Simulation summary

We ran LDA on NaCl-type LuBi (001) (6.2 Å thick film) (remark: doubtful) and found that its density of states within about 0.2 eV of the Fermi energy is 0.089 states/eV per atom.
When Al2GaP2As (11-20) in P3m1 (5.9 Å thick film) is calculated with SCAN, the VBM depth below vacuum is 5.7 eV.